Compound	Space group	System	Method	Remark	Result
ZrHfO₄	No. 2	Zn-for-Zr substitution (Zn_Zr), alloy with ordered site occupancies	HSE	this charge state isn't settled	shortest Zn–O bond length, q = -2 2.00 Å; Zn off-site displacement, q = -2 0.13 Å
tetragonal TiPbO₃	No. 99	Zn at an interstitial site (Znᵢ)	HSE	-	shortest Zn–O bond length, q = +2 1.97 Å; shortest Zn–O bond length, q = +1 1.97 Å
tetragonal TiBaO₃	No. 99	Zn-for-Ti substitution (Zn_Ti)	DD-RSH-CAM	the perfect host is probably unstable at 0 K; this charge state isn't settled	shortest Zn–O bond length, q = +2 1.87 Å; Zn off-site displacement, q = +2 0.75 Å; shortest Zn–O bond length, q = +1 1.87 Å; Zn off-site displacement, q = +1 0.54 Å; shortest Zn–O bond length, q = -2 2.10 Å; Zn off-site displacement, q = -2 0.01 Å
α-Al2O3	R-3c	Zn on Al's site	DD-RSH-CAM	-	shortest Zn–O bond length, q = +1 1.87 Å; Zn off-site displacement, q = +1 0.35 Å; shortest Zn–O bond length, q = 0 1.89 Å; Zn off-site displacement, q = 0 0.24 Å; shortest Zn–O bond length, q = -1 1.94 Å; Zn off-site displacement, q = -1 0.17 Å
monoclinic ZrO₂	-	Zn-for-Zr substitution (Zn_Zr)	HSE	this charge state isn't settled	shortest Zn–O bond length, q = -2 2.01 Å; Zn off-site displacement, q = -2 0.13 Å
cubic CeO₂	-	Zn-for-Ce substitution (Zn_Ce)	HSE	-	shortest Zn–O bond length, q = +4 1.94 Å; Zn off-site displacement, q = +4 0.79 Å; shortest Zn–O bond length, q = +3 1.98 Å; Zn off-site displacement, q = +3 0.69 Å; shortest Zn–O bond length, q = +2 1.99 Å; Zn off-site displacement, q = +2 0.54 Å
α-Ga₂O₃	No. 167	Zn-for-Ga substitution (Zn_Ga)	r²SCAN	-	shortest Zn–O bond length, q = +1 1.96 Å; Zn off-site displacement, q = +1 0.03 Å; shortest Zn–O bond length, q = 0 1.94 Å; Zn off-site displacement, q = 0 0.02 Å; shortest Zn–O bond length, q = -1 1.97 Å; Zn off-site displacement, q = -1 0.12 Å
cubic SrTiO3	Pm-3m	Zn on Ti's site	r²SCAN	-	shortest Zn–O bond length, q = -1 1.96 Å; Zn off-site displacement, q = -1 0.00 Å; shortest Zn–O bond length, q = -2 2.04 Å; Zn off-site displacement, q = -2 0.01 Å
wurtzite BeO	No. 186	Zn-for-Be substitution (Zn_Be)	r²SCAN	-	shortest Zn–O bond length, q = +1 1.84 Å; Zn off-site displacement, q = +1 0.09 Å; shortest Zn–O bond length, q = -2 1.99 Å; Zn off-site displacement, q = -2 0.18 Å
rhombohedral YOF	R-3m	Zn on Y's site	DD-RSH-CAM	this charge state isn't settled	shortest Zn–O bond length, q = -1 2.04 Å; Zn off-site displacement, q = -1 0.46 Å; shortest Zn–O bond length, q = -3 2.56 Å; Zn off-site displacement, q = -3 0.04 Å
B-Ta₂O₅	No. 15	Zn at an interstitial site (Znᵢ)	HSE	this charge state isn't settled	shortest Zn–O bond length, q = +2 1.94 Å
cubic Sc₂O₃	-	Zn at an interstitial site (Znᵢ)	DD-RSH-CAM	-	shortest Zn–O bond length, q = +2 2.07 Å; shortest Zn–O bond length, q = 0 2.03 Å; shortest Zn–O bond length, q = -1 1.91 Å; shortest Zn–O bond length, q = -2 1.93 Å
Cu₂O	No. 224	Zn at an interstitial site (Znᵢ)	HSE	the guest may have taken a host atom's site	shortest Zn–O bond length, q = +2 1.87 Å
α-quartz SiO₂	No. 154	Zn at an interstitial site (Znᵢ)	DD-RSH-CAM	-	shortest Zn–O bond length, q = +2 1.96 Å; shortest Zn–O bond length, q = +1 2.17 Å; shortest Zn–O bond length, q = 0 2.13 Å; shortest Zn–Si bond length, q = -2 2.33 Å
YAG (Al₅Y₃O₁₂)	No. 230	Zn at an interstitial site (Znᵢ)	DD-RSH-CAM	-	shortest Zn–O bond length, q = +2 1.82 Å; shortest Zn–O bond length, q = +1 1.84 Å; shortest Zn–O bond length, q = 0 1.95 Å
MgO	No. 225	Zn-for-Mg substitution (Zn_Mg)	r²SCAN	-	shortest Zn–O bond length, q = +1 2.02 Å; Zn off-site displacement, q = +1 0.00 Å